Simulation summary

compound  case  method  remark  Gibbs energy of reaction at 25 °C [kJ/mol]
formation of Si(OH)(NH2)3 and SiF3(OH) from Si(NH2)3(OSiF3) and H2O in aqueous solution  in pure water, 1 M undissociated molecules, continuum solvation only  r²SCAN-D4/SMD//B3LYP-D4  checked against only a few measurements  9.5